With SevenNet-l3i5 (machine-learned potential), we obtain for monoclinic Mg2Ru2O8ClF (space group Cm, no. 8) (remark: doubtful: the cell and its end members may not have kept one structure) an energy of mixing from MgRuO4F and MgRuO4Cl in the C2/m structure of 3.531 meV/atom.